Calculated properties

Task: estimate the r2SCAN result for Sc4C2Se (Cmcm).
Answer: density ρ 4.16 g/cm^3, formation energy with respect to competing phases 24 meV atom⁻¹, crystal binding energy relative to isolated atoms 5.87 eV/atom and electronic density of states at the Fermi level N(E_F) 0.37 per eV per atom

Task: estimate the r2SCAN result for Ba7ZrTa8O16N8 (Pm).
Answer: atomic volume 13.9 Å³ per atom

Task: estimate the the study of doping limits (r2SCAN+rVV10, against HSE06's band edges) result for ScInSe3 (Cmc21).
Answer: n-type Fermi-level pinning position below the conduction band edge -0.22 eV, p-type Fermi-level pinning energy above the valence-band maximum 0.22 eV and higher of the two doping limits, each measured into the gap from its band edge 0.22 eV

Q: What does r2SCAN give for the (010) face of orthorhombic Ca3Pt2P3 (Cmcm, no. 63)?
A: The work function φ is 3.31 eV.

Q: What does r2SCAN+rVV10 give for tetragonal Hf2In5 (P4/mbm, no. 127)?
A: The net magnetic moment μ is 0.00 Bohr magnetons per atom.

Q: What does derived from HSE06, and from the study of self-trapping (r2SCAN+rVV10, with the carrier's self-interaction removed), with any spin-orbit correction give for zinc silicate phase II?
A: The calculated band gap (including any spin-orbit correction) minus the self-trapped hole level depth is 3.29 eV.

Q: What does HSE06 give for trigonal Al15VW8O48 (P312, no. 149)?
A: The atomic volume is 9.3 Å³ per atom.

Task: estimate the r2SCAN result for tetragonal Sr3Zr2O7 (I4/mmm, no. 139) (remark: no self-trapped carrier was found).
Answer: self-trapping energy E_ST for electrons 0.00 eV and electron self-trapping energy at a metal or metalloid site 0.00 eV

Q: What does HSE06 give for monoclinic monocalcium aluminate (P21, no. 4)?
A: The calculated direct gap E_g^dir is 6.17 eV.

Task: estimate the r2SCAN+rVV10 result for tetragonal NaCu4Cd8 (I4/mmm, no. 139).
Answer: density ρ 8.35 g/cm^3, formation energy with respect to competing phases 28 meV atom⁻¹, crystal binding energy relative to isolated atoms 2.20 eV/atom and electronic density of states at the Fermi level N(E_F) 0.26 per eV per atom

Task: estimate the PBEsol result for the (103) face of orthorhombic HfTa2C2 (Immm, no. 71).
Answer: work function φ 3.94 eV

Q: What does r2SCAN give for K2Ta15O32 (R-3)?
A: The E_form is -2.92 eV/atom.